Simulation summary

According to r²SCAN, LaY₂Zn₄Si₄ in Immm has a colour CIELAB (L*) of 75, a colour CIELAB (a*) of 1, a colour CIELAB (b*) of -1 and a colour CIELAB (C*) of 1.
According to r²SCAN, nickel disilicide (NiSi₂) in Cmce has a colour CIELAB (L*) of 74, a colour CIELAB (a*) of 1, a colour CIELAB (b*) of -2 and a colour CIELAB (C*) of 2.
At the r2SCAN+rVV10 level, In₂Ta₃Te₆ in R32 shows a colour CIELAB (L*) of 70, a colour CIELAB (a*) of 0.00, a colour CIELAB (b*) of -1 and a colour CIELAB (C*) of 1.
According to r²SCAN, La2Pt4Ga3Sn in P-4m2 has a colour CIELAB (L*) of 78, a colour CIELAB (a*) of 0.00, a colour CIELAB (b*) of 9 and a colour CIELAB (C*) of 9.
According to r2SCAN+rVV10, Ba₃Y₃ScSe₈ in R3̄m has a colour CIELAB (L*) of 43, a colour CIELAB (a*) of 1, a colour CIELAB (b*) of -12 and a colour CIELAB (C*) of 12.
According to r²SCAN, Y₂Zn₂Al₃ in Cmcm has a colour CIELAB (L*) of 81, a colour CIELAB (a*) of -1, a colour CIELAB (b*) of 4 and a colour CIELAB (C*) of 4.
According to r2SCAN+rVV10, Th₆RuTe₂ in P6̄2m has a colour CIELAB (L*) of 85, a colour CIELAB (a*) of 2, a colour CIELAB (b*) of 10 and a colour CIELAB (C*) of 10.
At the r²SCAN level, ZrCoZnAl in F4̄3m shows a colour CIELAB (L*) of 76, a colour CIELAB (a*) of 0.00, a colour CIELAB (b*) of 2 and a colour CIELAB (C*) of 2.
According to r²SCAN, HfTi₃Sn₂C₂ in P3m1 has a colour CIELAB (L*) of 74, a colour CIELAB (a*) of -1, a colour CIELAB (b*) of -1 and a colour CIELAB (C*) of 1.
According to r²SCAN, Nb₆NiRu in Pm3̄ has a colour CIELAB (L*) of 85, a colour CIELAB (a*) of 0.00, a colour CIELAB (b*) of 1 and a colour CIELAB (C*) of 1.
At the r²SCAN level, BaCaAuZn in Amm2 shows a colour CIELAB (L*) of 80, a colour CIELAB (a*) of -3, a colour CIELAB (b*) of 9 and a colour CIELAB (C*) of 10.
At the r²SCAN level, Cu₃Zn₂Al₂ in R3̄m shows a colour CIELAB (L*) of 78, a colour CIELAB (a*) of -1, a colour CIELAB (b*) of -2 and a colour CIELAB (C*) of 2.
According to r²SCAN, Hf₂Ru₃Ir₃ in Pmmm has a colour CIELAB (L*) of 83, a colour CIELAB (a*) of -1, a colour CIELAB (b*) of 11 and a colour CIELAB (C*) of 11.
According to r²SCAN, Mg₄In₅ in I4/mmm has a colour CIELAB (L*) of 96, a colour CIELAB (a*) of 0.00, a colour CIELAB (b*) of 0.00 and a colour CIELAB (C*) of 0.00.
At the r²SCAN level, Zr₅Sn₄ in P6₃/mcm shows a colour CIELAB (L*) of 74, a colour CIELAB (a*) of 4, a colour CIELAB (b*) of 2 and a colour CIELAB (C*) of 5.
According to r²SCAN, Sc₈P₃NSe₄ in R3̄m has a colour CIELAB (L*) of 61, a colour CIELAB (a*) of -1, a colour CIELAB (b*) of -2 and a colour CIELAB (C*) of 2.
At the r²SCAN level, HfZrCTe in P63mc shows a colour CIELAB (L*) of 71, a colour CIELAB (a*) of 4, a colour CIELAB (b*) of 10 and a colour CIELAB (C*) of 11.
At the r²SCAN level, NbIrZn₂ in Pmmn shows a colour CIELAB (L*) of 79, a colour CIELAB (a*) of 2, a colour CIELAB (b*) of 6 and a colour CIELAB (C*) of 6.
According to r2SCAN+rVV10, MnVS₄ in P2/m has a colour CIELAB (L*) of 68, a colour CIELAB (a*) of -2, a colour CIELAB (b*) of 0.00 and a colour CIELAB (C*) of 2.
According to r²SCAN, Hf3Ti4TaN8 in R-3m has a colour CIELAB (L*) of 92, a colour CIELAB (a*) of -2, a colour CIELAB (b*) of 20 and a colour CIELAB (C*) of 20.
At the r2SCAN+rVV10 level, La3Bi2Te in Immm shows a colour CIELAB (L*) of 66, a colour CIELAB (a*) of 0.00, a colour CIELAB (b*) of -1 and a colour CIELAB (C*) of 1.
At the r²SCAN level, Ba2Mg4InGe3 in P-4m2 shows a colour CIELAB (L*) of 71, a colour CIELAB (a*) of -2, a colour CIELAB (b*) of -8 and a colour CIELAB (C*) of 8.
At the r2SCAN+rVV10 level, Ba3AlO in Pm-3m shows a colour CIELAB (L*) of 69, a colour CIELAB (a*) of -1, a colour CIELAB (b*) of 3 and a colour CIELAB (C*) of 3.
At the r²SCAN level, Y₂Pd₃ZnAl₄ in P4̄m2 shows a colour CIELAB (L*) of 83, a colour CIELAB (a*) of 0.00, a colour CIELAB (b*) of 20 and a colour CIELAB (C*) of 20.
At the r²SCAN level, CaNiGa in Pnma shows a colour CIELAB (L*) of 77, a colour CIELAB (a*) of 1, a colour CIELAB (b*) of 4 and a colour CIELAB (C*) of 4.
According to r²SCAN, Mg2Au9 in C2/m has a colour CIELAB (L*) of 88, a colour CIELAB (a*) of 0.00, a colour CIELAB (b*) of 22 and a colour CIELAB (C*) of 22.
According to r²SCAN, Pd₃Te in Fm3̄m has a colour CIELAB (L*) of 79, a colour CIELAB (a*) of -6, a colour CIELAB (b*) of 10 and a colour CIELAB (C*) of 12.
At the r²SCAN level, TiWTc in Cmcm shows a colour CIELAB (L*) of 80, a colour CIELAB (a*) of 1, a colour CIELAB (b*) of 0.00 and a colour CIELAB (C*) of 1.
According to r²SCAN, Ag₂Zn₄Al in R3̄m has a colour CIELAB (L*) of 94, a colour CIELAB (a*) of 0.00, a colour CIELAB (b*) of 1 and a colour CIELAB (C*) of 1.
According to r²SCAN, SrCu2Ge2 in I4/mmm has a colour CIELAB (L*) of 68, a colour CIELAB (a*) of -2, a colour CIELAB (b*) of -6 and a colour CIELAB (C*) of 6.
At the r²SCAN level, In₅Sn₆ in C2/m shows a colour CIELAB (L*) of 92, a colour CIELAB (a*) of 0.00, a colour CIELAB (b*) of 0.00 and a colour CIELAB (C*) of 0.00.
According to r²SCAN, Ca₂IrZn₃ in R3̄m has a colour CIELAB (L*) of 82, a colour CIELAB (a*) of 1, a colour CIELAB (b*) of 8 and a colour CIELAB (C*) of 8.